Calculated properties

DFT-r2SCAN run on monoclinic NiRuS4 (space group P2_1/c), Zn_{i} finished: voltage for one added Zn atom = -0.84 V, volume that one added Zn atom takes up = 20.0 Å³, change of the cell's net moment with one Zn atom added = 2 μB